At the r2SCAN on r2SCAN+rVV10 geometries level, an M-phase (P21/c) Hf0.5Zr0.5O2 (001) film with 8 layers of metal ions and vacuum on both sides (Hf and Zr in alternate planes, in-plane lattice relaxed, with areas as cut, bare) (remark: not checked against measurements) shows a surface energy (mean of both faces) of 1.53 J/m2, an energy relative to the bulk monoclinic (P21/c) phase of 318.9 meV per cation, an energy of the crystal that it was cut from relative to the bulk monoclinic (P21/c) phase of 0.3 meV per cation and a magnitude of the difference between its faces' vacuum levels of 0.18 eV.

At the PBEsol on r2SCAN+rVV10 geometries level, a free-standing (110) film of 6 cation layers cut from tetragonal (P42/nmc) ZrO2 (indexed on a 3.6 × 3.6 × 5.2 Å cell, with 2 × (O added as a peroxide) on each face per 26 Å² cell) (remark: not checked against measurements) shows a surface energy (mean of both faces, relative to the crystal and free O2 at 0 K) of 1.65 J/m2, an energy relative to the bulk monoclinic (P21/c) phase and free O2 at 0 K of 533.2 meV per cation, an energy of the crystal that it was cut from relative to the bulk monoclinic (P21/c) phase of 78.7 meV per cation, an energy change from the bare film (per O added as a peroxide, taking up O2, negative if favorable) of -0.143 eV and a magnitude of the difference between its faces' vacuum levels of 0.01 eV.